Simulation summary

At the PBEsol level, CoPt2Ni2 in Imm2 shows a lattice constant a of 2.636 Å, a lattice constant b of 3.601 Å, a lattice constant c of 13.16 Å, a density of 15.07 g/cm³ and a mean distance to the nearest neighbour of 2.451 Å.

At the PBEsol level, LuVCd in Fmm2 shows a lattice constant a of 4.859 Å, a lattice constant b of 4.875 Å, a lattice constant c of 10.31 Å, a density of 9.201 g/cm³ and a mean distance to the nearest neighbour of 2.890 Å.

At the PBE level, Ca2InTaO6 in P4/mmm shows a lattice constant a of 4.065 Å, a lattice constant c of 8.255 Å, a density of 5.744 g/cm³ and a mean distance to the nearest neighbour of 2.135 Å.

According to LDA, Li2FeNi3O8 in R-3m (+1.5% biaxial strain in the (0001) plane) has a lattice constant a of 5.689 Å, a lattice constant c of 13.48 Å, a density of 4.927 g/cm³, a mean distance to the nearest neighbour of 1.877 Å, a shortest distance from O to its first shell of neighbours of 1.864 Å and a longest distance from O to its first shell of neighbours of 1.933 Å.

At the r²SCAN level, Sr2CuWO6 (strontium copper tungstate) in Fm-3m shows a lattice constant a of 7.928 Å, a density of 6.912 g/cm³ and a mean distance to the nearest neighbour of 2.108 Å.

At the PBE level, SiC (silicon carbide) in Cm shows a lattice constant a of 10.99 Å, a lattice constant b of 2.804 Å, a lattice constant c of 4.547 Å, a density of 3.130 g/cm³, a mean distance to the nearest neighbour of 1.753 Å and a β of the conventional cell of 114.4 °. When SiC (α, P63mc) is measured, the density is 3.17 g/cm³ (ceramic, sintered with B and Al additions, about 99% dense).

At the PBEsol level, Ta2WRu9 in P4/mmm shows a lattice constant a of 3.839 Å, a lattice constant c of 11.55 Å, a density of 14.20 g/cm³, a mean distance to the nearest neighbour of 2.698 Å, a shortest distance from W to its first shell of neighbours of 2.684 Å and a longest distance from W to its first shell of neighbours of 2.714 Å.

At the PBE level, Al2NP in P3m1 (-1% biaxial strain in the (11-20) plane) shows a lattice constant a of 3.467 Å, a lattice constant c of 5.734 Å, a density of 2.729 g/cm³, a mean distance to the nearest neighbour of 2.024 Å, a shortest distance from Al to its first shell of neighbours of 1.898 Å and a longest distance from Al to its first shell of neighbours of 2.073 Å.

According to PBE, Sr2MnCoO6 in P4/mmm has a lattice constant a of 3.807 Å, a lattice constant c of 7.789 Å, a density of 5.664 g/cm³, a mean distance to the nearest neighbour of 2.064 Å, a shortest distance from O to its first shell of neighbours of 1.904 Å and a longest distance from O to its first shell of neighbours of 1.976 Å.

At the PBE level, ordered Na0.8Li0.2Br in I4/mmm (+1% uniaxial strain along [001]) shows a lattice constant a of 4.209 Å, a lattice constant c of 29.86 Å, a density of 3.129 g/cm³, a mean distance to the nearest neighbour of 2.910 Å, a shortest distance from Li to its first shell of neighbours of 2.827 Å and a longest distance from Li to its first shell of neighbours of 2.976 Å.

At the PBEsol level, PbSiS3 in R3c (+2% uniaxial strain along [0001]) shows a lattice constant a of 6.568 Å, a lattice constant c of 21.68 Å, a density of 4.077 g/cm³, a mean distance to the nearest neighbour of 2.216 Å, a shortest distance from S to its first shell of neighbours of 2.047 Å and a longest distance from S to its first shell of neighbours of 2.047 Å.

According to PBEsol, MnFeO3 in R3c (at 6 GPa) has a lattice constant a of 4.673 Å, a lattice constant c of 13.43 Å, a density of 6.228 g/cm³, a mean distance to the nearest neighbour of 1.867 Å, a shortest distance from O to its first shell of neighbours of 1.863 Å and a longest distance from O to its first shell of neighbours of 1.951 Å. Measurements on MnFeO3 (bixbyite, Ia-3) at ambient pressure find a density of 4.945 g/cm³.